Crystal & Case & Method & Remark & Transition-state interatomic distance of the H–C bond made in the reaction [Å] & TS bond length of the O–H bond that is cleaved [Å] & TS bond length of the Al–C bond that is cleaved [Å] & Lower bound on the TS imaginary frequency [1/cm] \\
\hline
amorphous SiO2 with 4.1 OH/nm² & reaction O-H* + O-AlMe(OiPr)* → (O)2Al(OiPr)* + CH4 (later ligand exchange; following O-H* + AlMe2(OiPr) → O-AlMe(OiPr)* + CH4; the grafted Al is bonded to one O and one OH of the surface), 1.45 nm² supercell & r2SCAN+rVV10 & one patch of a glass that a learned potential made & 1.61 & 1.09 & 2.04 & 303 \\